Simulation summary

Calculations on a-Hf0.84Lu0.16OxNy (N/(N+O) = 0.5) with r2SCAN meta-GGA (remark: a learned potential made the glass) yield a static dielectric constant of 26.3.
Calculations on a-Al0.405Si0.335La0.26O1.667 with HSE06 hybrid DFT (remark: a learned potential made the glass) yield a calculated gap with tail states of 5.52 eV.
With r2SCAN+rVV10, we obtain for amorphous ZnO–GeO2–WO3–HfO2 (50 mol% ZnO, 29 mol% GeO2, 16 mol% WO3, 5 mol% HfO2) (remark: a learned potential made the glass) a density of 5.685 g/cm³, a Young's modulus of 74.7 GPa, a mean coordination of the cations of 4.56, a mean bond length of 1.914 Å and a formation energy of -1.93 eV/atom.
Calculations on amorphous C60B30H10 at 1.807 g/cm³ with r2SCAN+rVV10 (remark: a learned potential made the glass) yield a Young's modulus of 151 GPa, a mean coordination of 3.33, a mean bond length of 1.535 Å, a formation energy of 0.384 eV/atom and a pressure of -1.1 GPa.
Calculations on a-Si0.74Ba0.2Zr0.06O1.8 with r2SCAN with HSE06's shift (remark: a learned potential made the glass) yield a calculated Tauc gap of 6.16 eV and a refractive index at 633 nm of 1.584.
With r2SCAN meta-GGA, we obtain for a-Si0.57Al0.3K0.13O1.655 (remark: a learned potential made the glass) a static dielectric constant of 5.31.
Calculations on a-Ga13S30Sb50Si7 with r2SCAN with HSE06's shift (remark: a learned potential made the glass) yield a refractive index at 1550 nm of 4.566.
With r2SCAN meta-GGA, we obtain for a-La0.45Al0.405Si0.145O1.573 (remark: a learned potential made the glass) a formation energy of -3.382 eV/atom.
Calculations on a-Ti0.45Ta0.3Zr0.25O2.15 with r2SCAN+rVV10 (remark: a learned potential made the glass) yield a density of 5.704 g/cm³, a Young's modulus of 117 GPa, a mean coordination of the cations of 5.96, a mean bond length of 2.010 Å and a formation energy of -3.29 eV/atom.
With r2SCAN with HSE06's shift, we obtain for a-Hf0.68Lu0.22Al0.1O1.84 (remark: a learned potential made the glass) a calculated Tauc gap of 5.54 eV and a refractive index at 633 nm of 2.053.
Calculations on a-Si0.5Al0.25Y0.25OxNy (N/(N+O) = 0.15) with r2SCAN meta-GGA (remark: a learned potential made the glass) yield a static dielectric constant of 8.75.
With r2SCAN meta-GGA, we obtain for a-Ge17S20Sb23Se40 (remark: a learned potential made the glass) a static dielectric constant of 18.0.